Calculated properties

crystal  symmetry  system  theory  remark  result
ZnAl₂O₄ spinel  Fd3̄m, #227  -2% (110) biaxial strain  MS-PBEl  -  calculated VBM–CBM gap 4.3 eV
NaAlPH  P6₃mc, #186  at 2.5 GPa  MACE-MPA-0 (machine-learned potential)  -  atomic volume 16 Å3/atom
Ge₂C  I4̄m2, #119  -  WC  -  atomic volume 15 Å3/atom
Ir2Ru  Immm  -  PBEsol+DMFT  -  largest persistent d-electron local moment in the paramagnet 0.122 μ_B; largest instantaneous d-shell moment m_inst 1.572 μ_B; quasiparticle mass renormalization 1.075
CrIrTe  Cmcm, #63  -  r²SCAN+D3(BJ)  -  atomic volume 20 Å3/atom
Ca₂SeTe  R3m, #160  -  PET-MAD-S 1.6+D3(BJ) (machine-learned potential)  -  mean phonon thermal conductivity κ_ph at a temperature of 300 K 2.822 W/mK; κ_L (⊥ c, 300 K) 3.172 W/mK; κ_L,c(300 K) 2.123 W/mK; orientation-averaged phonon thermal conductivity at 300 K for isotopically pure material 2.873 W/mK
Rb₄HIBr₂  P2/m, #10  -  PBEsol+D3(BJ)  doubtful: it includes the strain energy of another functional's geometry  formation energy -1.5 eV/atom
CoPdP  P4/nmm, #129  -  r²SCAN+rVV10  -  mean density of states in a window of roughly ±0.2 eV centred on E_F 0.248 states/eV per atom
BaSnF6  Fm-3m  -1.6% biaxial strain in the (001) plane  PET-MAD-S 1.6 (machine-learned potential)  -  min. optical phonon freq. at Γ (imag. as negative) -53.03 cm^-1
InGaN2  R-3m  -  DFT-LDA  -  atomic volume 11 Å3/atom
CrFeB₂  Amm2, #38  -  GGA-PBEsol  -  calculated VBM–CBM gap 0.0 eV
TiSnS₄  P3m1, #156  -1% (0001) biaxial strain  r²SCAN+D3(BJ)  -  min. optical phonon freq. at Γ (imag. as negative) 26.72 cm^-1